Calculated properties

With LDA (VWN), we obtain for a fcc cobalt metal(111) slab (t_film = 4.0 Å) (remark: doubtful: it includes the strain energy of another functional's geometry) a specific surface energy of 2.62 J m⁻². As measured, Co (Fm-3m) has a mean surface energy of 2.282 J/m² (high temperature, near melting point).
With DFT (LDA), we obtain for a diniobium pentoxide(010) slab in #59 (t_film = 12.8 Å) a specific surface energy of 0.86 J m⁻².
With DFT-PBEsol, we obtain for an indium(II) telluride(101) slab in #140 (t_film = 5.4 Å) a specific surface energy of 0.21 J m⁻².
With DFT-PBE, we obtain for a TaMoN(100) slab in #129 (t_film = 7.7 Å) a specific surface energy of 3.12 J m⁻².
With PET-OMat-S (machine-learned potential), we obtain for a NdCo2Ge2(101) slab in #139 (t_film = 7.3 Å) (remark: not the ground state) a specific surface energy of 1.46 J m⁻².
With DFT-PBE, we obtain for the (010) surface of CdZnF4 in Cmmm (14.0 Å film) (remark: doubtful: it includes the strain energy of another functional's geometry) a specific surface energy of 0.47 J m⁻².
With PET-MAD-S 1.6 (machine-learned potential), we obtain for a D022 tantalum trialuminide(100) slab (t_film = 3.8 Å) a specific surface energy of 2.13 J m⁻².
Calculations on a hexagonal delafossite ScCuO2(11-20) slab (t_film = 8.1 Å) with PET-MAD-S 1.6 (machine-learned potential) yield a specific surface energy of 1.29 J m⁻².